DFT results

According to G0W0@r²SCAN, Li₆BP(PO₄)₂ (#44) (start: r²SCAN) has a minimum direct band gap E_g (G0W0 on r2SCAN) of 1.66 eV and an offset of the smallest direct gap above the band gap in G0W0 starting from r2SCAN of 0.00 eV.
According to r²SCAN+rVV10, Si3BC3P (R3m) (temperature: 300, grain: 20) has a maximum directional lattice thermal conductivity at 300 K from the Boltzmann transport equation with r2SCAN of 406.56 W m⁻¹ K⁻¹, an average lattice thermal conductivity κ_L at 300 K without isotope scattering (Boltzmann transport equation, r2SCAN) of 429.74 W m⁻¹ K⁻¹, a 4-phonon to total scattering rate ratio for heat-carrying modes (phonon BTE, r2SCAN, 300 K) of 1.4 %, a mean free path above which phonons carry half of the heat at 300 K (Boltzmann transport, r²SCAN) of 538.9 nm, a lattice contribution to the thermal conductivity along a at 300 K (Boltzmann transport, r2SCAN functional) of 406.56 W m⁻¹ K⁻¹ and a component of the lattice thermal conductivity tensor along b at 300 K (DFT-r2SCAN, BTE) of 406.56 W m⁻¹ K⁻¹.
According to DFT (r2SCAN), NaLiSi₁₂C₁₂ (#156) has a magnetic moment of 0.00 μ_B/atom.
At the r²SCAN+U level, Mg₈Ni₃O₁₂ (#151) shows an E_f of -2.40 eV per atom.